According to PBEsol, GaMgTlI2Br4 [#5] has a formation enthalpy of -1.0 eV/atom.